compound & space group & theory & net moment [μB per atom] \\
\hline
Ca3Sc2Ti3O12 & P1 & r²SCAN & 0.00 \\